First-principles data

PBEsol gives Sc3Bi2Se (space group Immm) a bulk modulus of 71 GPa.